Calculated properties

[r2SCAN+rVV10] W(110) with no preadsorbed species, band of the bend of CH bonded to two C and W (mixed with the C-C stretch of CH bonded to two C and W; the 7th highest in wavenumber of 7 such; 3 modes per cell) at the reacting site after the step aniline → NHPh* + H* (aniline dissociates at a bond to H), cell covering 1.1 square nanometres (remark: not checked against measurements; the product may have lower forms): out-of-plane IR intensity per cell = 3.2 km/mol
[binary-encounter-Bethe (BEB) theory on Hartree-Fock orbitals with an ωB97M-V threshold] gaseous NOI, name: iodooxonitrogen (remark: this method missed its lab check): total electron-impact ionization cross section at the peak = 8.02 Å²
[harmonic transition-state theory on RPBE//rev-vdW-DF2] the reaction SiH3N(CH3)2* → N(CH3)2* + SiH3* on Si-terminated CoSi2(111) precovered with 16.1 Si per nm², 1.12 nm² cell (remark: may be too fast, as any rise to the separated fragments isn't counted): log10 of the fraction of gas-phase collisions with the surface that lead to reaction at 300 °C = -12.6
[DFT-r2SCAN] O vacancy near the interface of nitrided SiO2 on 4H-SiC(11-20), a-SiO2 side, 0.6 Å from interface 1, site with 2 Si nearest neighbors (remark: one site in one model; one charge is only metastable; the defect moves or rebonds away from this site; the same calculation in HSE06 missed its lab check): thermodynamic transition level ε(0/-2) relative to the 4H-SiC valence band maximum = 3.62 eV, thermodynamic transition level ε(-1/-2) relative to the 4H-SiC valence band maximum = 3.00 eV
[RPBE//rev-vdW-DF2] the reaction ZrCl4* + AlH2* → AlH2Cl* + ZrCl3* on Al-terminated D023-ZrAl3(110) (remark: this method puts whole depositions too far uphill): reaction energy at infinite separation of the adsorbed species = 0.15 eV
[harmonic transition-state theory on optB88-vdW//rev-vdW-DF2] reaction Si3H8* + Cl* → SiH3SiH2SiH2* + HCl* on Ru/Si-terminated CsCl-type RuSi(110) precovered with 7.2 Cl per nm², 0.97 nm² of surface per periodic cell (remark: the same calculation in rev-vdW-DF2 missed its lab check on clean surfaces' barriers; an adsorbed state may be short-lived; the surface itself rearranges; the layer rearranges into a higher form than its reference, and a lower one may exist; the barrier may be too high, as the path starts above the reactants' lowest state; the barrier may be too low, as DFT didn't follow the whole path): log10 of the reverse rate coefficient in s⁻¹ per surface site at 300 °C, for unit coverages of the reacting species = 2.1
[DFT-r2SCAN] TaC (Fm-3m), free-standing 0.45 nm thick (100) film, 2 atomic layers, 300 K, current along [011] (remark: not checked against measurements): Sharvin conductance per unit width with E_F shifted by -0.2 eV = 5.78 G₀/nm, Sharvin conductance per unit width with E_F shifted by -0.1 eV = 5.85 G₀/nm, Sharvin conductance per unit width with E_F shifted by +0.1 eV = 6.44 G₀/nm, Sharvin conductance per unit width with E_F shifted by +0.2 eV = 6.59 G₀/nm
[DFT (LDA)] a bilayer of GaSe-type GaInSe2 (Se-Ga-In-Se from the bottom) on SnSe2 sliding from AbC AbbA to AbC BccB stacking, sites lettered from the bottom, anions in capitals, strained to a common lattice (remark: not checked against measurements): lattice const. = 3.797 Å, change in the potential step ΔV = V(vacuum above) − V(vacuum below) = 17.1 mV, 2D ferroelectric polarization (half the magnitude of the out-of-plane dipole change per area on switching) = 0.076 pC/m, energy barrier to sliding out of AbC AbbA stacking = 27.44 meV per unit cell, sliding barrier per area out of AbC AbbA stacking = 2.198 meV/Å², ΔE_slide out of AbC BccB stacking = 16.65 meV per unit cell
[r2SCAN+rVV10] Pt(MeCp)Me3 adsorbed on Si(111), with one Cl on each top Si atom, undissociated, 0.87 molecules/nm²: Bader charge on the adsorbate (net, positive for electron loss) = 0.02 e, ΔE_vac on adsorption = -0.06 eV
[LAK on r2SCAN geometries] a-In-Ga-O (cation ratio In:Ga = 1:2), O atom (bonded to 2 In and 1 Ga; 2.78 Å from the defect) at an O vacancy holding one H (charge -1; as H on metal; the missing O was bonded to 2 In and 1 Ga; nearest metals Ga at 1.6 Å, In at 2.4 Å, In at 2.5 Å, Ga at 3.2 Å and Ga at 3.4 Å) (remark: such values missed their lab check; a learned potential made the glass; metals trap two of the electrons, and in HSE06 such forms are almost never as stable as charge +1; includes a lasting rearrangement of the glass): ¹⁷O QCC (C_Q) = 5.09 MHz
[r2SCAN on r2SCAN+rVV10 geometries] bare (111)-oriented copper surface, C atom (in C10H14CuO4; bonded to 3 H and C; one of 4 alike) of the adsorbed product of the step Cu(acac)2 → Cu(acac)* + acac*, adsorbed at a surface density of 1.14 × 10¹⁴ per cm² (remark: the product may have lower forms; the hole is probably overscreened in this small cell): final-state partial charge on C from Bader analysis, including the charge of the core hole = -1.10 e, gain in QTAIM electron population of the adsorbate due to the core hole (exaggerates the charge transfer) = 0.62
[rev-vdW-DF2] Rh(111) with no preadsorbed species, band of the antisymmetric Mo-Cl stretch of Cl bonded to Mo and Rh (one mode per cell) at the reacting site after the step MoCl5 → MoCl4* + Cl*, cell covering 1.0 square nanometres (remark: not checked against measurements; the product may have lower forms): out-of-plane IR intensity per cell = 0.4 km/mol
[r2SCAN+rVV10//rev-vdW-DF2] the reaction Ru(C6H6)(chd)* + O* → Ru(chd)* + cyclo[CH(O)CHCHCHCHCH]* on Ru(0001) precovered with 7.5 O per nm², 1.59 nm² cell, chd: 1,3-cyclohexadiene (remark: the same calculation in rev-vdW-DF2 missed its lab check on clean surfaces' barriers; the path may rise further; only an estimate, as no saddle converged): activation energy relative to the separately adsorbed reactants = 0.93 eV
[binary-encounter-Bethe (BEB) theory on G0W0 levels//ωB97X-D3(BJ)] gaseous RuO2Br, name: bromodioxoruthenium (remark: not checked against measurements): total electron-impact ionization cross section at the peak = 11.6 Å², electron energy at which the ionization cross section peaks = 81 eV
[optB88-vdW//rev-vdW-DF2] SiHCl3* → SiHCl2* + Cl* on the Si-terminated NiSi2(111) surface with 5.2 CH2CHCH2/nm² preadsorbed, 1.15 nm² of surface per periodic cell (remark: not checked against measurements; the surface itself rearranges; the layer has a lower arrangement that the search missed; the search may have missed a lower arrangement of the layer): reaction energy at infinite separation of the adsorbed species = 0.15 eV
[DFT-HSE06] oxygen interstitial near the heterointerface of an amorphous HfO2 film on amorphous SiO2, depth of 5.3 Å in amorphous HfO2 from interface 1, 2 O neighbor(s) in charge state +2, 3 Hf neighbor(s) in charge state -2, E_F = E_VBM of a-HfO2, referenced to molecular O2 (remark: one site in one model; the defect moves or rebonds away from this site; not checked against measurements): formation energy, charge state -2 = 4.67 eV
[HSE06 ΔSCF on r2SCAN+rVV10 geometries] AlN(0001) slab with three F adatoms per four first-layer Al atoms, surface Al atom (bonded to 3 N and F; 1.8 Å below the adsorbate-free surface's top heavy atom; one of 2 alike) beside intact adsorbed PH3, adsorbed at a surface density of 1.00 × 10¹⁴ per cm² (remark: its lab check passed, but had no case like this; the slab has an unscreened polarization field; the slab's own field lowers the top's lines by roughly 0.55 eV against the substrate's; its calibration, in a metal, may not carry over; a bond of the surface opens): Al 2p3/2 binding energy (referenced to the vacuum level of the adsorbate-free surface, calibrated to one measured line) = 81.00 eV
[ωB97M-V/SMD//B3LYP-D4] Si–N bond cleavage by aqueous OH⁻ in the silicon nitride cluster model SiF3-NHSi(NH2)3, plus 3 explicit H2O, etchant conc. 1 M, proceeding associatively (remark: this method missed its lab check; the change with temperature is unreliable; ωB97M-V's Si-N barriers are far below those from measured etch rates): effective activation Gibbs energy at 80 °C (maximum rise above the lowest preceding minimum, reactants included) = 65.0 kJ mol⁻¹, base-10 logarithm of the per-bond Eyring rate in s⁻¹ at 80 °C and an etchant concentration of 1 mol L⁻¹ = 3.3
[PBEsol on HSE06 geometries] amorphous InGaZnO4 with an amorphous Al2O3 overlayer, O vacancy with added S (charge +6; 2.3 Å into the amorphous InGaZnO4 from the interface; nearest its centre are S at 0.0 Å, O at 1.5 Å and O at 1.5 Å) in a stack (remark: atoms' shifts narrowly missed their lab check; one small model of the interface; includes a wider rearrangement of the stack; an unsure alignment; atoms move off their sites; the passivant doesn't stay bonded at the defect): defect-induced Ga 2p BE shift in the initial-state approximation (one atom, 2.7 Å from the defect center) = 1.16 eV, defect-induced Ga 2p BE shift without final-state effects (one atom 3.0 Å from the defect center, lower signed value of the 2 site types there) = 1.28 eV, defect-induced Ga 2p BE shift without final-state effects (one atom 3.0 Å from the defect center, higher signed value of the 2 site types there) = 1.53 eV, defect-induced Ga 2p BE shift in the initial-state approximation (one atom, 3.2 Å from the defect center) = 1.45 eV, defect-induced O 1s BE shift in the initial-state approximation (one atom, 3.2 Å from the defect center) = 0.70 eV, defect-induced O 1s BE shift in the initial-state approximation (one atom, 3.5 Å from the defect center) = 0.91 eV
[HISS] near-interfacial O-DB (backed by 2 Hf, H added) in the amorphous HfO2/1L-MoS2 stack, at a depth of 1.2 Å in amorphous HfO2 from interface 1 (remark: one site in one model; a lower structure may be missing; not checked against measurements): passivation ΔE referenced to molecular H2, midgap Fermi level of single-layer MoS2, negative if exothermic = -2.17 eV
[DFT-PBEsol] α-In2Se3-type monolayer of GaInSe3 (Se-Ga-Se-In-Se from the bottom), polar form = fourfold metal below, uniform switching path, fixed lattice constants (remark: not checked against measurements): polar-to-reversed switching barrier = 377.42 meV per 5-atom cell, back-switching barrier from the reversed form = 24.87 meV per 5-atom cell
[r2SCAN+rVV10] a single In adatom at an A step (with a square microfacet) of Pt(111) (remark: the slab's magnetism may be an artefact): energy at the lower step edge relative to the terrace = -0.827 eV
[TASK] Si dangling bond (backed by two Si and one O) with Al in place of the Si near the interface of HfO2/SiO2 on Si(001), distance from interface 4 0.5 Å, within Si, underside (001) face adjoining SiO2 (remark: one site in one model; shallow levels aren't counted): stable charge state throughout the Si band gap = 0.00 e
[r2SCAN+rVV10] ZrF4 in the amorphous phase, reaction Zr* + 4 F* + NH3(g) → Zr vacancy + ZrF4(NH3)(g) at a top Zr atom (originally bonded to 6 F), simulation cell with a 1.39 nm² cross-section parallel to the surface (remark: not checked against measurements; one site of one small amorphous model): overall reaction energy per removed atom = 1.92 eV